Computed values

Calculations on Ag2RuO4 [C2/m] with r²SCAN yield a 11 component of the elastic stiffness tensor in Voigt notation of 163 GPa, a 12 component of the elastic stiffness tensor in Voigt notation of 75.1 GPa, a 13 component of the elastic stiffness tensor in Voigt notation of 107 GPa, a 22 component of the elastic stiffness tensor in Voigt notation of 210 GPa, a 23 component of the elastic stiffness tensor in Voigt notation of 85.1 GPa and a 33 component of the elastic stiffness tensor in Voigt notation of 207 GPa.
With r2SCAN+rVV10, we obtain for RbTlSiS3 [C2/m] a 11 component of the elastic stiffness tensor in Voigt notation of 33.8 GPa, a 12 component of the elastic stiffness tensor in Voigt notation of 6.8 GPa, a 13 component of the elastic stiffness tensor in Voigt notation of 14.6 GPa, a 22 component of the elastic stiffness tensor in Voigt notation of 49.1 GPa, a 23 component of the elastic stiffness tensor in Voigt notation of 8.0 GPa and a 33 component of the elastic stiffness tensor in Voigt notation of 52.0 GPa.
Calculations on Tb2Cr2C3 [C2/m, #12] with r²SCAN yield a 46 component of the elastic stiffness tensor in Voigt notation of 19.0 GPa.
With r²SCAN, we obtain for ZrIr2Zn [Fm-3m, #225] a 11 component of the elastic stiffness tensor in Voigt notation of 298 GPa, a 12 component of the elastic stiffness tensor in Voigt notation of 182 GPa and a 44 component of the elastic stiffness tensor in Voigt notation of 115 GPa.
With r²SCAN, we obtain for Nb2Cr3Al [R-3m, #166] a 11 component of the elastic stiffness tensor in Voigt notation of 346 GPa, a 12 component of the elastic stiffness tensor in Voigt notation of 196 GPa, a 13 component of the elastic stiffness tensor in Voigt notation of 116 GPa, a 33 component of the elastic stiffness tensor in Voigt notation of 384 GPa, a 44 component of the elastic stiffness tensor in Voigt notation of 96.9 GPa and a 14 component of the elastic stiffness tensor in Voigt notation of 4.4 GPa.
With r²SCAN, we obtain for YZrCo2Al [Imm2, #44] a 44 component of the elastic stiffness tensor in Voigt notation of 29.1 GPa, a 55 component of the elastic stiffness tensor in Voigt notation of 50.9 GPa and a 66 component of the elastic stiffness tensor in Voigt notation of 56.5 GPa.
Calculations on HoMn2Si2 [I4/mmm] with r²SCAN yield a 11 component of the elastic stiffness tensor in Voigt notation of 216 GPa, a 12 component of the elastic stiffness tensor in Voigt notation of 110 GPa, a 13 component of the elastic stiffness tensor in Voigt notation of 75.5 GPa, a 33 component of the elastic stiffness tensor in Voigt notation of 231 GPa, a 44 component of the elastic stiffness tensor in Voigt notation of 107 GPa and a 66 component of the elastic stiffness tensor in Voigt notation of 123 GPa.
With r2SCAN+U, we obtain for PbFe(BO3)2 [R-3, #148] a 11 component of the elastic stiffness tensor in Voigt notation of 280 GPa, a 12 component of the elastic stiffness tensor in Voigt notation of 103 GPa, a 13 component of the elastic stiffness tensor in Voigt notation of 88.9 GPa, a 33 component of the elastic stiffness tensor in Voigt notation of 154 GPa, a 44 component of the elastic stiffness tensor in Voigt notation of 57.9 GPa and a 14 component of the elastic stiffness tensor in Voigt notation of 18.4 GPa.
With r²SCAN, we obtain for CuZn2TeO6 [P21/c, #14] a 46 component of the elastic stiffness tensor in Voigt notation of 20.9 GPa.
With r²SCAN, we obtain for Ru2O5 [C2/m] a 44 component of the elastic stiffness tensor in Voigt notation of 45.4 GPa, a 55 component of the elastic stiffness tensor in Voigt notation of 63.9 GPa, a 66 component of the elastic stiffness tensor in Voigt notation of 41.1 GPa, a 15 component of the elastic stiffness tensor in Voigt notation of -61.7 GPa, a 25 component of the elastic stiffness tensor in Voigt notation of -6.2 GPa and a 35 component of the elastic stiffness tensor in Voigt notation of -66.4 GPa.
With r²SCAN, we obtain for ordered Sc2Hf0.5Zr0.5 [C2/c, #15] a 46 component of the elastic stiffness tensor in Voigt notation of 0.0 GPa.
With r²SCAN, we obtain for polar Dion–Jacobson phase CsNdNb2O7 a 11 component of the elastic stiffness tensor in Voigt notation of 90.3 GPa, a 12 component of the elastic stiffness tensor in Voigt notation of 47.4 GPa, a 13 component of the elastic stiffness tensor in Voigt notation of 42.3 GPa, a 22 component of the elastic stiffness tensor in Voigt notation of 168 GPa, a 23 component of the elastic stiffness tensor in Voigt notation of 56.7 GPa and a 33 component of the elastic stiffness tensor in Voigt notation of 155 GPa.
With r²SCAN, we obtain for Y2CuGe4O12 [P-1] a 45 component of the elastic stiffness tensor in Voigt notation of -12.6 GPa, a 46 component of the elastic stiffness tensor in Voigt notation of 2.8 GPa and a 56 component of the elastic stiffness tensor in Voigt notation of -1.4 GPa.
Calculations on KLaSiS4 [P21/m, #11] with r2SCAN+rVV10 yield a 46 component of the elastic stiffness tensor in Voigt notation of -2.1 GPa.
With r2SCAN+rVV10, we obtain for C8H16Au2N8Pt [P-1, #2] a 44 component of the elastic stiffness tensor in Voigt notation of 5.9 GPa, a 55 component of the elastic stiffness tensor in Voigt notation of 7.5 GPa, a 66 component of the elastic stiffness tensor in Voigt notation of 9.4 GPa, a 14 component of the elastic stiffness tensor in Voigt notation of 4.0 GPa, a 15 component of the elastic stiffness tensor in Voigt notation of 5.0 GPa and a 16 component of the elastic stiffness tensor in Voigt notation of 5.2 GPa.
With r²SCAN, we obtain for Li8Bi2PdO10 [C2/m] a 44 component of the elastic stiffness tensor in Voigt notation of 56.6 GPa, a 55 component of the elastic stiffness tensor in Voigt notation of 50.7 GPa, a 66 component of the elastic stiffness tensor in Voigt notation of 69.8 GPa, a 15 component of the elastic stiffness tensor in Voigt notation of -13.6 GPa, a 25 component of the elastic stiffness tensor in Voigt notation of -1.8 GPa and a 35 component of the elastic stiffness tensor in Voigt notation of 18.3 GPa.